HfCp(NMe2)3 adsorbed on bare monoclinic HfO2(001) (coverage 0.95 per nm², intact) was studied in r²SCAN+rVV10 (remark: partly dissociated, with a bond stretched by over 18%; the surface is metastable, as it has a lower form; a bond of the surface opens), where its shortest Hf(adsorbate)-O(surface) bond length equals 2.20 Å, its shortest N(adsorbate)-Hf(surface) bond length equals 2.18 Å, its largest Hf-N bond length change upon adsorption equals 0.483 Å, its largest Hf-C bond length change upon adsorption equals 0.141 Å and its largest C-N bond length change upon adsorption equals 0.037 Å.